Computed values

Crystal	Space group	Case	Theory	Calculated band gap E<sub>g</sub> [eV]
scandium palladium copper germanide ScPdCuGe<sub>2</sub>	I-4m2, No. 119	(001) in-plane biaxial strain of -3.6%	HISS	0.00